First-principles data

Calculations on BaPdAs(11-20) surface in P-6m2 (thickness t = 4.3 Å) with rev-vdW-DF2 yield a surface energy per unit area of 0.9 J/m^2.

Calculations on an Au-for-Mo substitution (Au(Mo)) in A15 Mo3Ge in Pm-3n (substituted fraction x = 1/24) with HSE06 yield a near-Fermi-level density of states (DOS, window half-width ≈ 0.4 eV) of 0.423 states/eV per atom.